{"formula": "monoclinic Ge2SnSiO8", "sg": "#6", "case": "(001)-plane biaxial strain: +1%, cell clamped out of plane", "xc": "DFT (PBEsol)", "average electron effective mass [mₑ]": 0.23}
{"formula": "K2ZnMnF7", "sg": "Imma", "xc": "PBE+U", "formation enthalpy [eV/atom]": -2.89}